| compound | space group | system | theory | remark | result |
|---|---|---|---|---|---|
| LaNiSiN(100) surface | P4/nmm, no. 129 | film 7.6 angstroms in thickness | optB86b-vdW | - | work function 3.18 eV |
| BiAcLi2RbSb | C2/m | - | DD-r²SCANH | - | calculated band gap 1.47 eV |
| KHgC$_2$N$_2$I | Cmcm, no. 63 | neutral I vacancy defect, 28-atom host supercell, chemical potentials taken from the elemental phases | PBEsol | - | formation energy 2.67 eV |
| In$_2$Ga$_4$Te$_3$S$_3$ | Cm, no. 8 | - | r²SCAN+D3(BJ) | - | mean spacing of the layers 7.268 Å |
| MgHg$_3$S$_4$ | P$\bar{4}$3m, no. 215 | - | PBEsol | - | volume 24.7 Å³ per atom |
| BaZn2Si2 | I4/mmm | (100) surface, 6.7 Å film | r2SCAN | - | mean distance to the nearest neighbour 2.654 Å; distance between the film's outermost nuclei 4.607 Å; shortest distance between two atoms 2.409 Å |
| Ca$_2$Rh$_3$PtSn$_4$ | P$\bar{4}$m2, no. 115 | neutral antisite Pt on the Rh sublattice (4-fold site), 30-atom host supercell, chemical potentials taken from the elemental phases | HSE06 | doubtful: it includes the strain energy of another functional's geometry | formation energy 0.06 eV |
| Sr$_2$PdGa$_3$ | P$\bar{6}$m2, no. 187 | - | r2SCAN | - | volume 25.3 Å³ per atom |